DFT results

compound	space group	functional	remark	result	measured
La2PtO4	#64	r2SCAN+rVV10	-	net moment 0.00 μB/atom	-
delafossite LuAgO2	-	r2SCAN+rVV10	-	net moment 0.00 μB/atom	-
Mg2Ge3O8	#212	DFT-r2SCAN	-	shear modulus 63 GPa; Young's modulus 166.6 GPa	-
HfZr2N	#71	DFT-r2SCAN	-	density 8.60 g/cm³; energy above competing phases 30 meV/atom; cohesive energy 6.66 eV/atom; states at Fermi level 0.46 per eV per atom	-
LaRhO3	Pnma	r2SCANh	-	calculated least direct gap 1.73 eV; density 7.75 g/cm³; energy above competing phases -104 meV/atom	band gap = 1.35 eV, density = 7.866 g/cm³ (perovskite, from unit-cell volume)
In2Ga4O9	#165	DFT-HSE06	-	volume 10.6 Å³/atom	-
CaLaFeSbO6	#4	r2SCAN+U	without LO-TO splitting	top optical phonon 696 cm-1	-
Sc2Cd3In3	#47	DFT-r2SCAN	-	net moment 0.00 μB/atom	-